First-principles data

Formula, Space group, Method, Computed least direct gap by G0W0 with spin-orbit coupling [eV], Computed excess of the least direct gap over the band gap by G0W0 with spin-orbit coupling [eV]
tetragonal BeCd₄S₅, I4̄, G0W0@r²SCAN (with r²SCAN's spin-orbit coupling added), 2.90, 0.00